DFT results

tetragonal SrTiO3(001) (SrO termination), clean at the outset, after O→Br exchange of 0.8 O per nm² with 2 Br per O removed, 1.21 nm² surface cell by r2SCAN+rVV10 (remark: from a provisional projection) → mean ICOHP in the starting surface of the strontium–oxygen back bonds that remain intact, surface Sr subsequently bonded to 1 added Br -0.62 eV, mean ICOHP of remaining strontium–oxygen back bonds after the modification at surface Sr attached to 1 added Br -0.58 eV
initially bare monoclinic WO3(001), after adsorbing 5.5 HBr per nm², 1.08 nm² cell by r2SCAN+rVV10 (remark: from a provisional projection) → mean ICOHP in the starting surface of the tungsten–oxygen back bonds that remain intact, surface W subsequently bonded to 1 added Br -7.01 eV, mean ICOHP of remaining tungsten–oxygen back bonds after the modification at surface W attached to 1 added Br -7.10 eV